Task: estimate the r²SCAN result for Th2Sn (No. 140) (remark: without LO-TO splitting).
Answer: top zone-centre optical mode 159 1/cm

Q: What does PBE give for Co2VSi (No. 225) (keeping the Co2FeSi lattice) (remark: without LO-TO splitting)?
A: The top zone-centre optical mode is 328 1/cm.

Task: estimate the PET-MAD-S 1.6 (machine-learned potential) result for B20 cobalt monogermanide (pressurized to 6 GPa) (remark: without LO-TO splitting).
Answer: top zone-centre optical mode 313 1/cm

Q: What does PBE give for ordered Ba0.5Sr0.5ZrTe3 (No. 187) (remark: without LO-TO splitting)?
A: The top zone-centre optical mode is 230 1/cm.

Task: estimate the PET-OMAD-S (machine-learned potential) result for ordered Zr0.5Hf0.5Si0.5Ge0.5 (No. 25) (remark: without LO-TO splitting).
Answer: top zone-centre optical mode 341 1/cm

Q: What does PET-MAD-S 1.6 (machine-learned potential) give for ordered GeS0.5Se1.5 (No. 5) (uniaxial strain ε = +0.8% along [001]) (remark: without LO-TO splitting)?
A: The top zone-centre optical mode is 357 1/cm.

Task: estimate the PBEsol result for MnSe (manganese selenide) (No. 194) (under biaxial strain of +1% in the (10-10) plane) (remark: without LO-TO splitting).
Answer: top zone-centre optical mode 194 1/cm

Task: estimate the PET-OMAD-S (machine-learned potential) result for Nb4Zr2C3 (No. 12) (remark: without LO-TO splitting).
Answer: top zone-centre optical mode 634 1/cm